{"formula": "Cu2RaO3", "sg": "#65", "xc": "Boltzmann equation in r2SCAN+U", "wave-like tunneling fraction of the lattice thermal conductivity at room temperature from the Boltzmann transport equation with r2SCAN+U [%]": 3.61, "mean relative phonon linewidth at room temperature (BTE, r2SCAN+U) [%]": 2.73}
{"formula": "wolframite-type GaTaO4", "sg": "P2/c", "xc": "Boltzmann equation in r2SCAN+U", "wave-like tunneling fraction of the lattice thermal conductivity at room temperature from the Boltzmann transport equation with r2SCAN+U [%]": 4.83, "ratio of maximum to minimum directional lattice thermal conductivity at room temperature from the Boltzmann transport equation with r2SCAN+U": 1.72, "κ_lat along the lowest-conductivity axis (T = 300 K, BTE, r²SCAN+U) [W m-1 K-1]": 6.91, "mean relative phonon linewidth at room temperature (BTE, r2SCAN+U) [%]": 1.85, "average lattice thermal conductivity at room temperature from the Boltzmann transport equation with r2SCAN+U [W m-1 K-1]": 9.56, "mean phonon thermal conductivity κ_ph at room temperature and 50 nm grain size calculated using r2SCAN with a Hubbard U correction [W m-1 K-1]": 5.3}
{"formula": "NiAs2O6", "sg": "#162", "xc": "Boltzmann equation in r2SCAN+U", "wave-like tunneling fraction of the lattice thermal conductivity at room temperature from the Boltzmann transport equation with r2SCAN+U [%]": 1.06, "mean relative phonon linewidth at room temperature (BTE, r2SCAN+U) [%]": 0.83}
{"formula": "TcNiBi2O6", "sg": "#15", "xc": "Boltzmann equation in r2SCAN+U", "wave-like tunneling fraction of the lattice thermal conductivity at room temperature from the Boltzmann transport equation with r2SCAN+U [%]": 20.71, "mean relative phonon linewidth at room temperature (BTE, r2SCAN+U) [%]": 3.98}
{"formula": "VSiO3", "sg": "#15", "xc": "Boltzmann equation in r2SCAN+U", "wave-like tunneling fraction of the lattice thermal conductivity at room temperature from the Boltzmann transport equation with r2SCAN+U [%]": 2.00, "mean relative phonon linewidth at room temperature (BTE, r2SCAN+U) [%]": 0.70}
{"formula": "triclinic perovskite NiBiO3", "xc": "Boltzmann equation in r2SCAN+U", "wave-like tunneling fraction of the lattice thermal conductivity at room temperature from the Boltzmann transport equation with r2SCAN+U [%]": 12.27, "mean relative phonon linewidth at room temperature (BTE, r2SCAN+U) [%]": 2.79}
{"formula": "O'3-NiNaO2", "sg": "#12", "xc": "Boltzmann equation in r2SCAN+U", "wave-like tunneling fraction of the lattice thermal conductivity at room temperature from the Boltzmann transport equation with r2SCAN+U [%]": 1.00, "mean relative phonon linewidth at room temperature (BTE, r2SCAN+U) [%]": 1.60}
{"formula": "A-site-ordered perovskite Mn4Cu3YO12", "xc": "Boltzmann equation in r2SCAN+U", "wave-like tunneling fraction of the lattice thermal conductivity at room temperature from the Boltzmann transport equation with r2SCAN+U [%]": 6.00, "mean relative phonon linewidth at room temperature (BTE, r2SCAN+U) [%]": 1.40}
{"formula": "NiCu2O3", "sg": "#59", "xc": "Boltzmann equation in r2SCAN+U", "wave-like tunneling fraction of the lattice thermal conductivity at room temperature from the Boltzmann transport equation with r2SCAN+U [%]": 1.78, "mean relative phonon linewidth at room temperature (r2SCAN+U) [%]": 1.5}
{"formula": "Mn2SiO4", "sg": "#62", "xc": "Boltzmann equation in r2SCAN+U", "wave-like tunneling fraction of the lattice thermal conductivity at room temperature from the Boltzmann transport equation with r2SCAN+U [%]": 12.29, "mean relative phonon linewidth at room temperature (r2SCAN+U) [%]": 3.0}
{"formula": "TiMn2O4", "sg": "#95", "xc": "Boltzmann equation in r2SCAN+U", "wave-like tunneling fraction of the lattice thermal conductivity at room temperature from the Boltzmann transport equation with r2SCAN+U [%]": 9.69, "mean relative phonon linewidth at room temperature (BTE, r2SCAN+U) [%]": 3.10}
{"formula": "SrCuZnF7", "sg": "P21/c", "xc": "Boltzmann equation in r2SCAN+U", "wave-like tunneling fraction of the lattice thermal conductivity at room temperature from the Boltzmann transport equation with r2SCAN+U [%]": 38.47, "mean relative phonon linewidth at room temperature (BTE, r2SCAN+U) [%]": 4.16}
{"formula": "V2Cu2CaO8", "sg": "#14", "xc": "Boltzmann equation in r2SCAN+U", "wave-like tunneling fraction of the lattice thermal conductivity at room temperature from the Boltzmann transport equation with r2SCAN+U [%]": 31.00, "mean relative phonon linewidth at room temperature (r2SCAN+U) [%]": 2.6}
{"formula": "NiK2O2", "sg": "#139", "xc": "Boltzmann equation in r2SCAN+U", "wave-like tunneling fraction of the lattice thermal conductivity at room temperature from the Boltzmann transport equation with r2SCAN+U [%]": 4.97, "mean relative phonon linewidth at room temperature (BTE, r2SCAN+U) [%]": 3.86}
{"formula": "Ni5Na4O10", "sg": "#2", "xc": "Boltzmann equation in r2SCAN+U", "wave-like tunneling fraction of the lattice thermal conductivity at room temperature from the Boltzmann transport equation with r2SCAN+U [%]": 6.02, "mean relative phonon linewidth at room temperature (BTE, r2SCAN+U) [%]": 1.33}
{"formula": "Ta2Co4O9", "sg": "#165", "xc": "Boltzmann equation in r2SCAN+U+rVV10", "wave-like tunneling fraction of the lattice thermal conductivity at room temperature from the Boltzmann transport equation with r2SCAN+U [%]": 8.94, "mean relative phonon linewidth at room temperature (BTE, r2SCAN+U) [%]": 2.65}